Calculations on the point defect Ta_i in corundum (Al2O3) (overall spin moment 0 μB when the defect charge is +3, 1 μB when it is +2, metastable arrangement when it is +2) with DD-r²SCAN (remark: one charge is never the lowest (negative U); it has rearranged away from the named sites) yield a (3+/2+) triple donor level above the valence band of 6.42 eV and a (3+/2+) triple donor level below the conduction band of 3.73 eV.

With DD-r²SCAN, we obtain for the P_Si-C_O complex in alpha-quartz SiO2 (P3221) (M_tot = 2 μ_B at q = +1, M_tot = 1 μ_B at q = 0) a (+/0) donor level above the valence band of 5.08 eV and a (+/0) donor level below the conduction band of 5.50 eV.

With HSE06, we obtain for the Li_Al-Li_Al complex in wurtzite AlN (P63mc) (ground-state structure at each charge state q) (remark: the spin is unsure; the pair may not be bound; its two charges lie on unlike sites or axes; not checked against measurements) a (-/2-) double acceptor level above the valence band of 1.71 eV, a pressure coefficient of ε(-1/-2) − EV of -8 meV/GPa and a linear pressure coefficient of E_CBM − ε(-1/-2) of 51 meV/GPa.

Calculations on the point defect Ce_Hf in HfZrO4 (P-1) (ordered phase of the alloy) with DD-RSH-CAM (remark: less sure for a partly filled d or f shell; not checked against measurements) yield a (0/-) acceptor level above the valence band of 4.39 eV and a (0/-) acceptor level below the conduction band of 2.14 eV.

With HSE06, we obtain for the point defect Mo_Al in rhombohedral LaAlO3 (R-3c) (remark: less sure for a partly filled d or f shell; r2SCAN misplaces the host's 4f levels; the host's gap may be too narrow) a (3+/2+) triple donor level above the valence band of 2.02 eV, a (3+/2+) triple donor level below the conduction band of 3.45 eV, a (2+/+) double donor level above the valence band of 2.67 eV, a (2+/+) double donor level below the conduction band of 2.81 eV, a (+/0) donor level above the valence band of 3.31 eV and a (+/0) donor level below the conduction band of 2.17 eV.